At the r²SCAN level, ZrRh₆Si₄ [P-6m2, #187] shows a theoretical density of 8.81 g cm⁻³, a cohesion energy of 6.15 eV/atom and a N(EF) of 0.34 per eV per atom.

According to PBE, sodium yttrium bromide [R3, #146] has a theoretical density of 3.29 g cm⁻³, a decomposition energy ΔEd (compound minus competing phases) of 3 meV/atom and a cohesion energy of 3.29 eV/atom.

According to r²SCAN, ThSi2-type barium digermanide [I4₁/amd, #141] has a theoretical density of 5.55 g cm⁻³, a decomposition energy ΔEd (compound minus competing phases) of 49 meV/atom, a cohesion energy of 3.85 eV/atom and a N(EF) of 0.37 per eV per atom. When it is measured, the density is 5.6 g/cm³ (alpha-ThSi2 type, high-pressure phase, measured density).

According to r²SCAN, Li₂ZnSiS₄ [I-42m, #121] has a theoretical density of 2.56 g cm⁻³ and a cohesion energy of 3.79 eV/atom.

According to PBE, monoclinic barium carbonate has a theoretical density of 4.04 g cm⁻³, a decomposition energy ΔEd (compound minus competing phases) of 10 meV/atom and a cohesion energy of 6.10 eV/atom. Experiment gives BaCO3 (witherite, Pnma) a density of 4.3 g/cm³.

According to r²SCAN, Ti4PdCd [P4/mmm] has a theoretical density of 6.65 g cm⁻³, a decomposition energy ΔEd (compound minus competing phases) of 20 meV/atom, a cohesion energy of 4.23 eV/atom and a N(EF) of 0.70 per eV per atom.

At the PBE level, HfMo₅Si₄ [Amm2, #38] shows a theoretical density of 8.52 g cm⁻³, a decomposition energy ΔEd (compound minus competing phases) of 159 meV/atom, a cohesion energy of 5.97 eV/atom and a N(EF) of 0.69 per eV per atom.

According to r²SCAN, beta-MgAgSb [P4/nmm] has a theoretical density of 6.34 g cm⁻³, a cohesion energy of 2.62 eV/atom and a N(EF) of 0.10 per eV per atom.

According to r²SCAN, NaHg2 [P6/mmm] has a theoretical density of 9.67 g cm⁻³, a decomposition energy ΔEd (compound minus competing phases) of -35 meV/atom, a cohesion energy of 0.94 eV/atom and a N(EF) of 0.32 per eV per atom. In the lab, it shows a density of 9.94 g/cm³ (modified AlB2 type).

According to r²SCAN, LiOsGe [Pnma] has a theoretical density of 9.53 g cm⁻³, a decomposition energy ΔEd (compound minus competing phases) of 140 meV/atom, a cohesion energy of 4.59 eV/atom and a N(EF) of 0.48 per eV per atom.

At the PBE level, CeTi₂O₆ [C2/m, #12] shows a theoretical density of 4.82 g cm⁻³, a decomposition energy ΔEd (compound minus competing phases) of 4 meV/atom and a cohesion energy of 6.92 eV/atom.

According to r²SCAN+rVV10, Mg₂PoTe [I-42d, #122] has a theoretical density of 4.59 g cm⁻³, a decomposition energy ΔEd (compound minus competing phases) of 2 meV/atom and a cohesion energy of 3.02 eV/atom.